monoclinic SnGa2Pd8 (space group No. 12) / r²SCAN / Sn 5s orbital occupancy per atom: 1.3 / occupied Sn 5s band center relative to the Fermi level: -8.12 eV / Sn 5p orbital occupancy per atom: 2.5 / occupied Sn 5p band center relative to the Fermi level: -3.93 eV